First-principles data

Cu$_{2}$In$_{3}$Zr$_{3}$ [P$\bar{6}$2m, hexagonal] by r²SCAN => nearest neighbours (Zr–Cu) 2.78 Å, nearest neighbours (Cu–In) 2.87 Å
KS$_{4}$SiYb [P2$_{1}$, monoclinic] by r²SCAN => nearest neighbours (Si–S) 2.10 Å, nearest neighbours (Yb–S) 2.75 Å, nearest neighbours (K–S) 3.22 Å
Br$_{12}$Hg$_{4}$Li$_{3}$Rb [R32, rhombohedral] by r²SCAN+rVV10 => nearest neighbours (Hg–Br) 2.54 Å, nearest neighbours (Li–Br) 2.65 Å, nearest neighbours (Rb–Br) 3.50 Å
Ag$_{2}$Pd$_{3}$Pt [P2$_{1}$/m, monoclinic] by r²SCAN => nearest neighbours (Pd–Pt) 2.77 Å, nearest neighbours (Ag–Ag) 2.78 Å, nearest neighbours (Pd–Pd) 2.78 Å
Ag$_{2}$Au$_{8}$Mn [C2/m, monoclinic] by r²SCAN => nearest neighbours (Mn–Au) 2.85 Å, nearest neighbours (Au–Au) 2.86 Å, nearest neighbours (Ag–Au) 2.89 Å
CaP$_{2}$Zr [R$\bar{3}$m, rhombohedral] by r²SCAN => nearest neighbours (Zr–P) 2.68 Å, nearest neighbours (Ca–P) 2.88 Å
HgNpO$_{8}$S$_{2}$ [P$\bar{3}$m1, trigonal] by r²SCAN+rVV10 => nearest neighbours (S–O) 1.42 Å, nearest neighbours (Np–O) 2.24 Å, nearest neighbours (Hg–O) 3.14 Å
CaPdSc [P4/nmm, tetragonal] by r²SCAN => nearest neighbours (Sc–Pd) 2.73 Å, nearest neighbours (Ca–Pd) 3.20 Å
IrSn$_{4}$Sr$_{2}$Zn$_{3}$ [P$\bar{4}$m2, tetragonal] by r²SCAN => nearest neighbours (Zn–Sn) 2.65 Å, nearest neighbours (Ir–Sn) 2.68 Å, nearest neighbours (Sr–Sn) 3.50 Å
InNi$_{2}$Ti [P4/mmm, tetragonal] by r²SCAN => nearest neighbours (Ni–Ti) 2.53 Å, nearest neighbours (Ni–In) 2.79 Å
Ag$_{2}$F$_{6}$Si [C2/m, monoclinic] by r²SCAN => nearest neighbours (Si–F) 1.70 Å, nearest neighbours (Ag–F) 2.41 Å
Li3PuSe3 [R-3] by r²SCAN => nearest neighbours (Li–Se) 2.56 Å, nearest neighbours (Pu–Se) 2.92 Å
GaMgRu [I4mm, tetragonal] by r²SCAN => nearest neighbours (Ru–Ga) 2.53 Å, nearest neighbours (Mg–Ga) 2.72 Å
GePuSr [P4/nmm, tetragonal] by r²SCAN => nearest neighbours (Pu–Ge) 3.07 Å, nearest neighbours (Sr–Ge) 3.29 Å
Ag$_{2}$BiPSr$_{2}$ [P3m1, trigonal] by r²SCAN+rVV10 => nearest neighbours (Ag–P) 2.69 Å, nearest neighbours (Ag–Bi) 2.70 Å, nearest neighbours (Sr–P) 3.32 Å, nearest neighbours (Sr–Ag) 3.33 Å
Au$_{6}$InZn$_{2}$ [C2/m, monoclinic] by r²SCAN => nearest neighbours (Au–Zn) 2.56 Å, nearest neighbours (Au–In) 2.88 Å
Bi$_{4}$GaIn$_{7}$ [C2/m, monoclinic] by r²SCAN+rVV10 => nearest neighbours (In–Ga) 2.76 Å, nearest neighbours (In–Bi) 3.05 Å, nearest neighbours (In–In) 3.06 Å
AsNi$_{2}$ [Cmc2$_{1}$, orthorhombic] by r²SCAN => nearest neighbours (Ni–As) 2.28 Å
Na6NpO6 [R-3] by r²SCAN+U => nearest neighbours (Np–O) 2.09 Å, nearest neighbours (Na–O) 2.29 Å
As$_{2}$CuF$_{12}$ [P$\bar{1}$, triclinic] by r²SCAN+U+rVV10 => nearest neighbours (As–F) 1.68 Å, nearest neighbours (Cu–F) 1.90 Å
Fe$_{8}$GaGe$_{2}$ [Immm, orthorhombic] by r²SCAN => nearest neighbours (Fe–Ge) 2.46 Å, nearest neighbours (Fe–Fe) 2.52 Å, nearest neighbours (Fe–Ga) 2.53 Å
B$_{6}$Ba$_{3}$Rh$_{8}$ [Fmmm, orthorhombic] by r²SCAN => nearest neighbours (Rh–B) 2.16 Å, nearest neighbours (Ba–B) 3.09 Å, nearest neighbours (Ba–Ba) 3.18 Å
FrLu3F10 [P3m1] by r²SCAN => nearest neighbours (Lu–F) 2.14 Å, nearest neighbours (Fr–F) 3.12 Å
AgPd$_{8}$Te$_{2}$ [Cm, monoclinic] by r²SCAN => nearest neighbours (Pd–Te) 2.58 Å, nearest neighbours (Pd–Ag) 2.73 Å
La9ScIn2 [P4/mmm] by r²SCAN => nearest neighbours (La–In) 3.58 Å, nearest neighbours (La–La) 3.59 Å, nearest neighbours (La–Sc) 3.60 Å
CdCeFrTe$_{3}$ [Cmcm, orthorhombic] by r²SCAN+rVV10 => nearest neighbours (Cd–Te) 2.81 Å, nearest neighbours (Ce–Te) 3.21 Å, nearest neighbours (Fr–Te) 3.88 Å
Pt$_{4}$RuTa$_{5}$ [P4/mmm, tetragonal] by r²SCAN => nearest neighbours (Ta–Ru) 2.74 Å, nearest neighbours (Pt–Pt) 2.83 Å, nearest neighbours (Ta–Ta) 2.83 Å
GeK$_{2}$O$_{4}$Pb [Pmn2$_{1}$, orthorhombic] by r²SCAN => nearest neighbours (Ge–O) 1.75 Å, nearest neighbours (Pb–O) 2.15 Å, nearest neighbours (K–O) 2.62 Å
V$_{6}$Zn [R$\bar{3}$, rhombohedral] by r²SCAN => nearest neighbours (V–V) 2.49 Å, nearest neighbours (Zn–Zn) 2.49 Å
CrTa$_{8}$ [I4/mmm, tetragonal] by r²SCAN => nearest neighbours (Ta–Cr) 2.78 Å, nearest neighbours (Ta–Ta) 2.82 Å
Ge$_{2}$MoV$_{5}$ [P$\bar{4}$m2, tetragonal] by r²SCAN => nearest neighbours (V–V) 2.37 Å, nearest neighbours (V–Mo) 2.40 Å, nearest neighbours (V–Ge) 2.64 Å
CoGeMnRu [F$\bar{4}$3m, cubic] by r²SCAN => nearest neighbours (Co–Ge) 2.55 Å, nearest neighbours (Mn–Co) 2.55 Å, nearest neighbours (Mn–Ru) 2.55 Å